With r2SCAN, we obtain for KSn2(AsO4)3 (space group R-3c) a nearest neighbours (As–O) of 1.67 Å, a nearest neighbours (Sn–O) of 2.03 Å and a nearest neighbours (K–O) of 2.78 Å.